## ordered ZnSn<sub>0.25</sub>Ge<sub>0.25</sub>Si<sub>0.5</sub>As<sub>2</sub> (P1)
MS1 results
remark: doubtful: it includes the strain energy of another functional's geometry
excess enthalpy over a mechanical mixture of P1 Zn<sub>2</sub>GeSiAs<sub>4</sub> and P1 Zn<sub>2</sub>SnSiAs<sub>4</sub>: 11.91 meV per atom